* La$_{5}$Ag$_{2}$Sb (space group I4/mcm), neutral lanthanum vacancy (12-fold site), 32-atom cell: r²SCAN mean density of states in a window of roughly ±0.4 eV centred on E$_{F}$ 1.160 states/eV per atom
* orthorhombic LaTiO3 (space group Pnma), Sr substituting for La, 1 in 8: HSE mean density of states in a window of roughly ±0.4 eV centred on E$_{F}$ 0.308 states/eV per atom
* In$_{2}$GaP$_{2}$As (space group P$\bar{3}$m1), arsenic-site tin, 1 in 4: PBEsol+D3(BJ) mean density of states in a window of roughly ±0.4 eV centred on E$_{F}$ 0.423 states/eV per atom
* Pd$_{3}$AgCu$_{2}$ (space group P4/mmm), neutral silver antisite on the copper site, 24-atom cell: MS-B86bl mean density of states in a window of roughly ±0.4 eV centred on E$_{F}$ 1.048 states/eV per atom
* NaBaNb$_{2}$O$_{6}$ (space group Cmmm), neutral oxygen self-interstitial, 30-atom cell: LDA mean density of states in a window of roughly ±0.4 eV centred on E$_{F}$ 0.110 states/eV per atom
* TiVMoCo (space group F$\bar{4}$3m), neutral titanium vacancy, 32-atom cell: r2SCAN+rVV10 mean density of states in a window of roughly ±0.4 eV centred on E$_{F}$ 0.706 states/eV per atom
* LaAg$_{3}$Zn$_{2}$ (space group P6/mmm): r²SCAN mean density of states in a window of roughly ±0.4 eV centred on E$_{F}$ 0.533 states/eV per atom
* V$_{5}$Ru$_{6}$Zn (space group Cmmm): HSE mean density of states in a window of roughly ±0.4 eV centred on E$_{F}$ 0.770 states/eV per atom
* Ti$_{3}$AgS$_{6}$ (space group P$\bar{3}$1c), neutral titanium self-interstitial, 40-atom cell: HSE mean density of states in a window of roughly ±0.4 eV centred on E$_{F}$ 0.408 states/eV per atom
* Mg$_{9}$LaRh$_{3}$ (space group P$\bar{1}$): rev-vdW-DF2 mean density of states in a window of roughly ±0.4 eV centred on E$_{F}$ 0.641 states/eV per atom
* Ti8C5 (space group R-3m), Gd substituting for Ti (3-fold site), 1 in 16: BEEF-vdW mean density of states in a window of roughly ±0.4 eV centred on E$_{F}$ 0.591 states/eV per atom, spin polarisation in the vicinity of the Fermi level -2.53 %, net spin magnetization integrated over the cell 7.308 Bohr magnetons, maximum local spin moment 6.836 Bohr magnetons
* Mg$_{4}$NiZn (space group Fmmm), zinc-site gallium, 1 in 4: HSE mean density of states in a window of roughly ±0.4 eV centred on E$_{F}$ 0.317 states/eV per atom
* Ge5Si2C (space group Cmm2), neutral Ge-on-C antisite, 32-atom cell: GGA-PBEsol mean density of states in a window of roughly ±0.4 eV centred on E$_{F}$ 0.071 states/eV per atom
* pyrite-type RuO$_{2}$, ruthenium-site nickel, 1 in 16: OFR2 mean density of states in a window of roughly ±0.4 eV centred on E$_{F}$ 0.516 states/eV per atom
* HfWO4 (space group P4/nmm): GGA-PBEsol mean density of states in a window of roughly ±0.4 eV centred on E$_{F}$ 0.690 states/eV per atom
* Sc$_{5}$Bi$_{4}$Te (space group I4/m), neutral scandium vacancy (next to 5 Bi and 1 Te), 30-atom cell: N12 mean density of states in a window of roughly ±0.4 eV centred on E$_{F}$ 0.336 states/eV per atom
* AgSn5 (space group Fmmm), In substituting for Ag, 1 in 4: rev-vdW-DF2 mean density of states in a window of roughly ±0.4 eV centred on E$_{F}$ 0.474 states/eV per atom
* Ba$_{2}$YZrO$_{6}$ (space group C2/m), neutral oxygen vacancy (5-fold site), 30-atom cell: r2SCAN+D3(BJ) mean density of states in a window of roughly ±0.4 eV centred on E$_{F}$ 0.639 states/eV per atom
* Fe$_{6}$CoPtNi$_{4}$ (space group Cm), neutral iron vacancy (site 3 of 6), 36-atom cell: GGA-PBEsol mean density of states in a window of roughly ±0.4 eV centred on E$_{F}$ 1.009 states/eV per atom, spin polarisation in the vicinity of the Fermi level -30.18 %, net spin magnetization integrated over the cell 57.19 Bohr magnetons, maximum local spin moment 2.787 Bohr magnetons
* RuCu$_{8}$Al$_{3}$ (space group P3m1), neutral aluminum vacancy (next to 5 Cu and 3 Ru), 48-atom cell: HSEsol mean density of states in a window of roughly ±0.4 eV centred on E$_{F}$ 0.286 states/eV per atom
* Co$_{2}$B (space group I4/mcm), cobalt-site scandium, 1 in 16: GGA-PBEsol mean density of states in a window of roughly ±0.4 eV centred on E$_{F}$ 0.982 states/eV per atom, spin polarisation in the vicinity of the Fermi level -40.58 %, net spin magnetization integrated over the cell 11.51 Bohr magnetons, maximum local spin moment 1.305 Bohr magnetons
* NiAl$_{3}$ (space group Pnma), aluminum-site cadmium (3-fold site), 1 in 24: r²SCAN mean density of states in a window of roughly ±0.4 eV centred on E$_{F}$ 0.281 states/eV per atom
* Y$_{4}$As$_{3}$Sb (space group Cmmm): LDA mean density of states in a window of roughly ±0.4 eV centred on E$_{F}$ 0.141 states/eV per atom
* Ti3FeIr2 (space group P4/mmm): r2SCAN+rVV10 (remark: doubtful: a missing or small moment may come from starting with too little spin, or none) mean density of states in a window of roughly ±0.4 eV centred on E$_{F}$ 0.714 states/eV per atom